| Crystal | Space group | System | Method | Result |
|---|---|---|---|---|
| (112)-oriented Pt$_{2}$AcSi$_{2}$ surface | P4/nmm, tetragonal | - | PET-MAD | ΔE$_{ads}$ of undissociated H$_{2}$ (relaxed and computed with an ML potential) -0.18 eV |
| antiperovskite Fe3SnC | Pm-3m | (100) surface | PET-MAD | ΔE$_{ads}$ of undissociated H$_{2}$ (relaxed and computed with an ML potential) -0.52 eV |
| Mn3GaC | Pm-3m | (100) surface | PET-MAD | ΔE$_{ads}$ of undissociated H$_{2}$ (relaxed and computed with an ML potential) -0.35 eV |
| (114)-oriented Cu$_{4}$La$_{3}$Ge$_{4}$ surface | Immm, orthorhombic | - | PET-MAD | ΔE$_{ads}$ of undissociated H$_{2}$ (relaxed and computed with an ML potential) -0.20 eV; MLIP energy of adjacent coadsorbed H$_{2}$ fragments (MLIP-relaxed structures) -0.87 eV |